DFT results

At the r²SCAN level, C-doped GaP (F-43m, 7.7×10²⁰ cm⁻³, 3.12% of P sites substituted) (periodic array of neutral dopants, at the undoped r2SCAN lattice, no spin-orbit coupling) (remark: not checked against measurements) shows a band velocity relative to the undoped band's (corrected for the array's band folding, at the Fermi surface) of 0.98, a spectral weight kept by the unfolded band (at the Fermi surface) of 98 %, a share of the band on C (at the Fermi surface) of 2.1 % and a share of the band on the replaced atom before doping (at the Fermi surface) of 2.3 %.
At the LAK on r2SCAN geometries level, cubic BN (F-43m) with a 1.56% Sn fraction on the B sublattice (1.3×10²¹ cm⁻³) (periodic array of neutral dopants, at the undoped r2SCAN lattice, no spin-orbit coupling) (remark: not checked against measurements) shows a band velocity relative to the undoped band's (corrected for the array's band folding, at the Fermi surface) of 0.95, a spectral weight kept by the unfolded band (at the Fermi surface) of 94 %, a share of the band on Sn (at the Fermi surface) of 8.0 % and a share of the band on the replaced atom before doping (at the Fermi surface) of 1.0 %.